* ordered InAl₂.₅Ga₀.₅NAs₃ (space group Cm, monoclinic): GGA-PBE mean atomic volume 21.2 Å^3/atom
* MgHg₂Zn₃O₆ (space group C2, monoclinic), (100) surface, 15.2 Å thin film: GGA-PBE calculated band gap 0.48 eV